Task: estimate the r2SCAN ΔSCF on r2SCAN+rVV10 geometries result for an F atom (bonded to Si of the surface; one of 2 alike) of reacted MoF6 (split into F4Mo (on Co and Si) and 2 × F (on Si)) on bare CoSi2(111), ending in a Si-Co-Si trilayer (coverage 0.91 per nm²) (remark: its lab check passed, but had no case like this; other products may be lower).
Answer: binding energy E_b of the fluorine 1s level with respect to the Fermi energy after calibration to one experimental line 684.68 eV

Task: estimate the r2SCAN+rVV10 result for planar-constrained hexagonal h-AlN with 8.33% of the cations replaced by Zn and 8.33% by Si (ε_xx = ε_yy = -1% referred to the wurtzite phase's (0001) plane, one SQS realization, Al40Zn4Si4N48).
Answer: average Bader charge of Al 2.52 e, average Bader charge of Zn 1.11 e, average Bader charge of Si 3.18 e and average Bader charge of N -2.46 e